Simulation summary

non-crystalline InGaZnO₄ formed by cooling at 3 kelvin per picosecond, O atom (bonded to 2 Ga and 2 Zn; 3.20 Å from the defect) at an O vacancy (charge 0; the missing O was bonded to 2 In, 1 Ga and 1 Zn; nearest metals Zn at 1.5 Å, In at 1.9 Å, Ga at 2.1 Å, In at 3.0 Å and Ga at 3.6 Å); LAK on r²SCAN geometries (remark: such values missed their lab check; a learned potential made the glass; includes a lasting rearrangement of the glass); C_Q(¹⁷O): 3.09 MHz